DFT results

At the GGA-PBEsol level, a Mg3IrAu2(110) slab (P4/mmm) (film thickness 4.4 Å) shows a surface energy γ of 1.20 J m⁻².
At the HSE level, an Au4Cu(100) slab (I4/m) (film thickness 12.8 Å) (remark: doubtful: it includes the strain energy of another functional's geometry) shows a surface energy γ of 1.16 J m⁻². When Cu0.2Au0.8 (alloy) is measured, the mean surface energy is 1.14 J/m² (1123 K).
According to r²SCAN+SOC, a RhPt3(11-20) slab (R-3m) (film thickness 5.5 Å) (remark: doubtful: it includes the strain energy of another functional's geometry) has a surface energy γ of 2.22 J m⁻².
According to PET-OMat-S (machine-learned potential), a Ti4Ta4W3(110) slab (C2/m) (film thickness 8.9 Å) has a surface energy γ of 2.32 J m⁻².
At the PET-MAD-S 1.6 (machine-learned potential) level, a HfTa5Mo6(001) slab (Immm) (film thickness 13.6 Å) shows a surface energy γ of 2.92 J m⁻².
At the HISS level, a HfMnIrRh(110) slab (F-43m) (film thickness 8.9 Å) (remark: doubtful: it includes the strain energy of another functional's geometry) shows a surface energy γ of 2.41 J m⁻².
At the r²SCAN level, a PtNi3Al4(100) slab (I4/mmm) (film thickness 10.3 Å) shows a surface energy γ of 1.60 J m⁻².
At the r²SCAN+D3(BJ)-ATM level, a HfGaAl(001) slab (P4/nmm) (film thickness 20.9 Å) shows a surface energy γ of 1.86 J m⁻².
According to PET-OMat-S (machine-learned potential), a Ta3Mo3C4(110) slab (P4mm) (film thickness 4.4 Å) has a surface energy γ of 1.58 J m⁻².
According to GGA-PBEsol, a CdSn2As2(11-20) slab (R-3m) (film thickness 6.1 Å) has a surface energy γ of 0.65 J m⁻².
At the r²SCAN+rVV10 level, an In3AlN4(11-20) slab (R-3m) (film thickness 6.4 Å) shows a surface energy γ of 1.95 J m⁻².
According to PET-OMat-S (machine-learned potential), a cubic Pu3Ga(111) slab (film thickness 5.1 Å) (remark: not the ground state) has a surface energy γ of 0.90 J m⁻².
According to GGA-PBEsol, a Ca3Mg4(0001) slab (P6_3/m) (film thickness 8.2 Å) has a surface energy γ of 0.58 J m⁻².
At the GGA-PBEsol level, a FeRh3Al2(101) slab (P4/mmm) (film thickness 8.4 Å) shows a surface energy γ of 2.68 J m⁻².
At the GGA-PBEsol level, a SrV2O6(110) slab (C2/m) (film thickness 10.0 Å) (remark: doubtful: this method may have relaxed the cell to another structure than the given one) shows a surface energy γ of 0.49 J m⁻².
At the GGA-PBEsol level, a CaCuAl(100) slab (I4/mmm) (film thickness 8.6 Å) shows a surface energy γ of 1.02 J m⁻².
According to r²SCAN, a ScTiNi(10-10) slab (P-62m) (film thickness 3.6 Å) (remark: doubtful: it includes the strain energy of another functional's geometry) has a surface energy γ of 1.90 J m⁻².
According to GGA-PBEsol, a Ti3Ru2Au(110) slab (P4/mmm) (film thickness 8.6 Å) has a surface energy γ of 2.20 J m⁻².
According to GGA-PBEsol, an In2GaN3(10-10) slab (P-3m1) (film thickness 5.5 Å) has a surface energy γ of 1.93 J m⁻².
At the MACE-MPA-0 (machine-learned potential) level, an Y5Pd4In(110) slab (P4/mmm) (film thickness 4.9 Å) shows a surface energy γ of 0.82 J m⁻².
According to HSEsol, a Ti4Ga5Sn(110) slab (P4/m) (film thickness 13.4 Å) (remark: doubtful: it includes the strain energy of another functional's geometry) has a surface energy γ of 2.19 J m⁻².
According to GGA-PBEsol, the (110) surface of CaAg2In (Fm-3m) (9.8 Å film) has a surface energy γ of 0.75 J m⁻².
According to r²SCAN, the (101) surface of BaMn2Bi2 (I4/mmm) (8.6 Å film) (remark: not the ground state; doubtful) has a surface energy γ of 0.53 J m⁻².
According to optB88-vdW, a TaO2(010) slab (P2_1/c) (film thickness 4.8 Å) (remark: doubtful: it includes the strain energy of another functional's geometry) has a surface energy γ of 1.65 J m⁻².
At the MACE-MPA-0 (machine-learned potential) level, the (100) surface of MgPdGa (Pnma) (8.7 Å film) shows a surface energy γ of 0.92 J m⁻².
According to HSE, an Au3AgCu2(101) slab (P4/mmm) (film thickness 10.9 Å) (remark: doubtful: it includes the strain energy of another functional's geometry) has a surface energy γ of 1.08 J m⁻².
At the HSE level, a LiCaBi(100) slab (Pnma) (film thickness 3.8 Å) shows a surface energy γ of 0.57 J m⁻².
According to HSE, a PdAuAg(100) slab (C2) (film thickness 6.9 Å) (remark: doubtful: it includes the strain energy of another functional's geometry) has a surface energy γ of 0.97 J m⁻².
According to r²SCAN, a TiTaNbRh(110) slab (P4mm) (film thickness 4.5 Å) has a surface energy γ of 2.30 J m⁻².
At the PET-OMat-S (machine-learned potential) level, an Ag2GeSTe2(100) slab (Cmc2_1) (film thickness 6.5 Å) shows a surface energy γ of 0.09 J m⁻².
According to GGA-PBEsol, a Pt4Sn(001) slab (Imma) (film thickness 7.3 Å) has a surface energy γ of 1.83 J m⁻².
At the HSE12s level, a Nb2B3(001) slab (Cmcm) (film thickness 9.3 Å) (remark: doubtful: it includes the strain energy of another functional's geometry) shows a surface energy γ of 3.35 J m⁻².